Computed values

titanium aluminide [P4/mmm], migration of the phosphorus interstitial, in the direction of most rapid transport, [001]; r2SCAN+rVV10 + harmonic transition-state theory on rescaled r2SCAN geometries and vibrations (remark: not checked against measurements; run without spin, though r2SCAN would give the crystal moments; most of the impurity would be trapped at vacancies, so a measured diffusivity would be lower); log10 of the diffusion coefficient in m²/s at 100 °C: -28.5; log10 of the diffusion coefficient in m²/s at 400 °C: -18.1; log10 of the diffusion coefficient in m²/s at 800 °C: -13.3; diffusion Ea (local Arrhenius slope, 400 °C): 1.72 eV; log10 D0 (D0 in m²/s, T = 400 °C): -5.3
molybdenum [Im-3m], migration of the sulfur interstitial; PBEsol + harmonic transition-state theory on rescaled r2SCAN geometries and vibrations (remark: not checked against measurements; the barrier differs much at the rougher settings that chose the path; most of the impurity would be trapped at vacancies, so a measured diffusivity would be lower); log10 of the diffusion coefficient in m²/s at 100 °C: -10.7; log10 of the diffusion coefficient in m²/s at 400 °C: -9.2; log10 of the diffusion coefficient in m²/s at 800 °C: -8.5; diffusion Ea (local Arrhenius slope, 400 °C): 0.24 eV; log10 D0 (D0 in m²/s, T = 400 °C): -7.4
tantalum nitride [P-6m2], migration of the hydrogen interstitial, excluding tunneling effects, slowest principal axis of D, parallel to the (001) plane; r2SCAN + harmonic transition-state theory (remark: not checked against measurements); log10 of the diffusion coefficient in m²/s at 100 °C: -40.5; log10 of the diffusion coefficient in m²/s at 400 °C: -25.0; log10 of the diffusion coefficient in m²/s at 800 °C: -17.7; diffusion Ea (local Arrhenius slope, 400 °C): 2.59 eV; log10 D0 (D0 in m²/s, T = 400 °C): -5.6
ruthenium [P6_3/mmc], migration of the fluorine interstitial, in the direction of most rapid transport, [001]; r2SCAN + harmonic transition-state theory (remark: not checked against measurements; most of the impurity would be trapped at vacancies, so a measured diffusivity would be lower; reaching this path from the most stable site may cost more); log10 of the diffusion coefficient in m²/s at 100 °C: -14.2; log10 of the diffusion coefficient in m²/s at 400 °C: -10.9; log10 of the diffusion coefficient in m²/s at 800 °C: -9.3; diffusion Ea (local Arrhenius slope, 400 °C): 0.56 eV; log10 D0 (D0 in m²/s, T = 400 °C): -6.7
rhodium silicide [Pnma], migration of the boron interstitial, along [010], the slowest diffusion direction; r2SCAN + harmonic transition-state theory (remark: not checked against measurements); log10 of the diffusion coefficient in m²/s at 100 °C: -26.6; log10 of the diffusion coefficient in m²/s at 400 °C: -17.6; log10 of the diffusion coefficient in m²/s at 800 °C: -13.4; diffusion Ea (local Arrhenius slope, 400 °C): 1.50 eV; log10 D0 (D0 in m²/s, T = 400 °C): -6.3
copper dialuminide [I4/mcm], migration of the helium interstitial, least favorable direction for diffusion, contained in the (001) plane; PBEsol + harmonic transition-state theory on rescaled r2SCAN geometries and vibrations (remark: not checked against measurements; most of the impurity would be trapped at vacancies, so a measured diffusivity would be lower); log10 of the diffusion coefficient in m²/s at 100 °C: -18.8; log10 of the diffusion coefficient in m²/s at 400 °C: -13.2; log10 of the diffusion coefficient in m²/s at 800 °C: -10.5; diffusion Ea (local Arrhenius slope, 400 °C): 0.94 eV; log10 D0 (D0 in m²/s, T = 400 °C): -6.1
palladium silicide [P-62m], migration of the oxygen interstitial, in the direction of most rapid transport, [001]; r2SCAN + harmonic transition-state theory (remark: not checked against measurements; one saddle of the network is mostly a move of host atoms, with an assumed prefactor; reaching this path from the most stable site may cost more); log10 of the diffusion coefficient in m²/s at 100 °C: -21.0; log10 of the diffusion coefficient in m²/s at 400 °C: -14.7; log10 of the diffusion coefficient in m²/s at 800 °C: -11.8; diffusion Ea (local Arrhenius slope, 400 °C): 1.05 eV; log10 D0 (D0 in m²/s, T = 400 °C): -6.9
rhodium aluminide [Pm-3m], migration of the hydrogen interstitial, over-barrier hopping only; RPBE + harmonic transition-state theory on rescaled r2SCAN geometries and vibrations (remark: not checked against measurements); log10 of the diffusion coefficient in m²/s at 100 °C: -11.5; log10 of the diffusion coefficient in m²/s at 400 °C: -9.3; log10 of the diffusion coefficient in m²/s at 800 °C: -8.3; diffusion Ea (local Arrhenius slope, 400 °C): 0.36 eV; log10 D0 (D0 in m²/s, T = 400 °C): -6.6
copper [Fm-3m], migration of the iodine interstitial, resting state: I_Cu + kicked-out Cu; r2SCAN+rVV10 + harmonic transition-state theory on rescaled r2SCAN geometries and vibrations (remark: not checked against measurements; the small cell strains the interstitial, raising its energy; the small cell strains the saddle, raising its energy; most of the impurity would be trapped at vacancies, so a measured diffusivity would be lower); log10 of the diffusion coefficient in m²/s at 100 °C: -21.4; log10 of the diffusion coefficient in m²/s at 400 °C: -15.2; log10 of the diffusion coefficient in m²/s at 800 °C: -12.3; diffusion Ea (local Arrhenius slope, 400 °C): 1.03 eV; log10 D0 (D0 in m²/s, T = 400 °C): -7.5
Ni3Al [Pm-3m], Cl migration by the interstitial mechanism; PBEsol + harmonic transition-state theory on rescaled r2SCAN geometries and vibrations (remark: not checked against measurements; run without spin, though r2SCAN would give the crystal moments; the small cell strains the interstitial, raising its energy; the small cell strains the saddle, raising its energy; most of the impurity would be trapped at vacancies, so a measured diffusivity would be lower); log10 of the diffusion coefficient in m²/s at 100 °C: -25.0; log10 of the diffusion coefficient in m²/s at 400 °C: -16.9; log10 of the diffusion coefficient in m²/s at 800 °C: -13.1; diffusion Ea (local Arrhenius slope, 400 °C): 1.34 eV; log10 D0 (D0 in m²/s, T = 400 °C): -6.8
an extra H atom in amorphous WSi2, mean over cells, no tunneling; PBEsol + harmonic transition-state theory on rescaled r2SCAN geometries and vibrations (remark: not checked against measurements; a cell of the glass isn't fully settled; the chain of hops may not join up in DFT; for H in metallic glasses such barriers are mostly above the measured ones; a learned potential made the glass; may be off by several orders of magnitude); log₁₀ D (D in m²/s) at 25 °C: -23.0; log₁₀ D (D in m²/s) at 100 °C: -19.7; log₁₀ D (D in m²/s) at 400 °C: -13.8
OsAl [Pm-3m], migration of the chlorine interstitial; RPBE + harmonic transition-state theory on rescaled r2SCAN geometries and vibrations (remark: not checked against measurements; the small cell strains the saddle, raising its energy; the barrier differs much at the rougher settings that chose the path; most of the impurity would be trapped at vacancies, so a measured diffusivity would be lower); log10 of the diffusion coefficient in m²/s at 100 °C: -16.9; log10 of the diffusion coefficient in m²/s at 400 °C: -12.2; log10 of the diffusion coefficient in m²/s at 800 °C: -10.0; diffusion Ea (local Arrhenius slope, 400 °C): 0.78 eV; log10 D0 (D0 in m²/s, T = 400 °C): -6.4